formula & symmetry & case & functional & remark & result & experiment \\
\hline
Pd$_2$Ta$_3$ & #139 & biaxially strained by +1% in the (001) plane & r²SCAN & - & density of states within about 0.2 eV of the Fermi energy 0.678 states/eV per atom; direction-averaged in-plane stress σ$_{ip}$ (positive for tension) 2.824 GPa & - \\
Cu$_4$PdSb & #216 & [001]–[110] shear strain: +2.25% & r²SCAN & - & density of states within about 0.2 eV of the Fermi energy 0.385 states/eV per atom; ΔE vs. the undeformed cell 0.950 meV atom⁻¹; shear component of the stress tensor 1.008 GPa & - \\
CuPbSr$_2$Te$_4$ & #10 & - & optB88-vdW & - & density of states within about 0.2 eV of the Fermi energy 0.615 states/eV per atom & - \\
hcp elemental ruthenium & - & - & r²SCAN & - & density of states within about 0.2 eV of the Fermi energy 0.786 states/eV per atom; mean Fermi velocity ⟨v$_F$⟩ 6.679 10⁵ m/s; Voigt–Reuss–Hill shear modulus 212.2 GPa; E$_{Hill}$ 527.1 GPa; single-crystal elastic constant C11 614.5 GPa; single-crystal elastic constant C12 194.3 GPa & shear modulus 173 GPa (hcp, 298 K, annealed), Young's modulus 417 GPa (cph), C11 576.3 GPa (hexagonal, single crystal, 293 K, ultrasonic), C12 187.8 GPa (hcp, single crystal, 298 K) \\
Se$_4$Te$_2$Zr$_3$ & #156 & - & r2SCAN+rVV10 & - & density of states within about 0.2 eV of the Fermi energy 0.156 states/eV per atom & - \\
WNi2Al3 & P4/mmm & - & HSE03+SOC & - & density of states within about 0.2 eV of the Fermi energy 0.269 states/eV per atom & - \\
Mo$_3$NbRu$_2$ & #38 & - & PBEsol & - & density of states within about 0.2 eV of the Fermi energy 0.820 states/eV per atom; direction-averaged Drude plasma frequency 4.549 eV; orientationally averaged ρλ figure of merit 10.03 10⁻¹⁶ Ω m² & - \\
AgCu & #187 & - & HSE06 & - & density of states within about 0.2 eV of the Fermi energy 0.235 states/eV per atom; mean Fermi velocity ⟨v$_F$⟩ 14.56 10⁵ m/s & - \\
PdTi & #129 & - & PBEsol & - & density of states within about 0.2 eV of the Fermi energy 0.996 states/eV per atom & - \\
V3Ru & Pm-3n & - & HSE06 & doubtful: the average over energy may be far from the value at the Fermi level itself, and can even change the other way & density of states within about 0.2 eV of the Fermi energy 0.577 states/eV per atom & - \\
Ag3Cd & Pm-3m & on the lattice of Ag3In & PBEsol+SOC & - & density of states within about 0.2 eV of the Fermi energy 0.271 states/eV per atom; mean Fermi velocity ⟨v$_F$⟩ 12.60 10⁵ m/s & - \\
AgPdSc$_2$ & #225 & - & BEEF-vdW & - & density of states within about 0.2 eV of the Fermi energy 0.868 states/eV per atom; mean Fermi velocity ⟨v$_F$⟩ 4.405 10⁵ m/s & - \\
TaSe2 & R-3m & - & optPBE-vdW & - & density of states within about 0.2 eV of the Fermi energy 0.582 states/eV per atom; mean Fermi velocity ⟨v$_F$⟩ 4.596 10⁵ m/s & - \\
ZrTiTe4 & P2/m & +1.8% shear strain between [010] and [100] & rev-vdW-DF2 & doubtful & density of states within about 0.2 eV of the Fermi energy 0.370 states/eV per atom & - \\
COZr$_2$ & #123 & - & r2SCAN+SOC & - & density of states within about 0.2 eV of the Fermi energy 0.356 states/eV per atom & - \\
hcp palladium & - & - & vdW-DF-cx & - & density of states within about 0.2 eV of the Fermi energy 2.403 states/eV per atom & - \\
epsilon-tricobalt nitride & - & biaxially strained by -2.25% in the (11-20) plane & PBEsol+SOC & - & density of states within about 0.2 eV of the Fermi energy 1.210 states/eV per atom; highest spin magnetic moment among all atomic sites 0.797 Bohr magnetons; highest atom-resolved orbital moment m$_L$ in absolute value 0.026 Bohr magnetons & - \\
AlAu$_2$ & #140 & with the lattice vectors of Au$_2$In & WC & doubtful & density of states within about 0.2 eV of the Fermi energy 0.318 states/eV per atom & - \\
Cu2Te2Se & C2/m & on the lattice of Ag2Te2Se & SCAN+rVV10 & doubtful: the cell isn't fully relaxed & density of states within about 0.2 eV of the Fermi energy 0.684 states/eV per atom & - \\
Au$_2$MgSr & #123 & with the lattice vectors of CaMgAu$_2$ & LDA & - & density of states within about 0.2 eV of the Fermi energy 0.440 states/eV per atom & - \\
ZrGe2 & P6222 & - & r²SCAN & - & density of states within about 0.2 eV of the Fermi energy 0.388 states/eV per atom & - \\
GeTa & #156 & - & PBEsol & - & density of states within about 0.2 eV of the Fermi energy 0.661 states/eV per atom & - \\
Ti2Ru3Al & P4/mmm & +1.2% biaxial strain in the (001) plane & AM05 & doubtful & density of states within about 0.2 eV of the Fermi energy 0.458 states/eV per atom & - \\
CSc$_3$Zn & #176 & with the lattice vectors of Sc$_3$ZnO & LDA & - & density of states within about 0.2 eV of the Fermi energy 0.710 states/eV per atom & - \\
NbRuIrCu & Pmmm & - & WC+SOC & - & density of states within about 0.2 eV of the Fermi energy 0.900 states/eV per atom; mean Fermi velocity ⟨v$_F$⟩ 2.710 10⁵ m/s & - \\
AuLuNi$_4$ & #216 & with the lattice vectors of HfNi$_4$Au & LDA & - & density of states within about 0.2 eV of the Fermi energy 0.974 states/eV per atom & - \\
B$_3$CNb$_2$Zr$_4$ & #5 & - & r2SCAN+SOC & - & density of states within about 0.2 eV of the Fermi energy 0.644 states/eV per atom & - \\
ditantalum silicide & #164 & (10-10) biaxial strain, ε$_∥$ = -3%, ε$_⊥$ = 0 & mBEEF & - & density of states within about 0.2 eV of the Fermi energy 0.394 states/eV per atom; mean Fermi velocity ⟨v$_F$⟩ 5.923 10⁵ m/s; ΔE vs. the undeformed cell 43.13 meV atom⁻¹; direction-averaged in-plane stress σ$_{ip}$ (positive for tension) -14.51 GPa & - \\
LaO2 & P-1 & - & PBEsol & - & density of states within about 0.2 eV of the Fermi energy 0.777 states/eV per atom & - \\
AgAu$_6$Pd & #139 & - & HSEsol & doubtful & density of states within about 0.2 eV of the Fermi energy 0.283 states/eV per atom & - \\
CuMo$_5$ & #123 & - & TM & - & density of states within about 0.2 eV of the Fermi energy 0.868 states/eV per atom & - \\
CuNbPt$_2$ & #47 & with the lattice vectors of WPt$_2$Cu & PBEsol & - & density of states within about 0.2 eV of the Fermi energy 0.524 states/eV per atom; mean Fermi velocity ⟨v$_F$⟩ 5.771 10⁵ m/s & - \\